Formula; Space group; Theory; Result
AgLaTe2; R-3m; rev-vdW-DF2; average electron effective mass 0.63 m_0
LaAu5; F-43m; DFT (r2SCAN); "electron-phonon coupling strength λ 0.694; electronic mean free path ℓ at room temperature 2.987 nm"